Calculated properties

Crystal & Symmetry & Case & Theory & Result \\
\hline
LaAlH6 & R-3m & (10-10) surface, ending in H over 2 H and LaAl, from the bulk band edges & HSE06 & E_vac − E_VBM 6.43 eV \\
BeSnAsP & I212121 & As vacancy & r2SCAN with HSE06 band edges & 0–0 transition energy for hole capture starting from charge state -1 0.87 eV; dFC (hole capture, initial charge state -1) 0.18 eV; average phonon energy ⟨ħω⟩ for hole trapping at a defect of charge -1 27 meV; S (Huang–Rhys, lower bound) for h⁺ capture at q = -1 6.6; classical activation energy for non-radiative capture of a hole by the defect with charge -1 0.67 eV; photoluminescence peak energy for radiative recombination of a valence-band hole with the defect in charge state -1 0.69 eV \\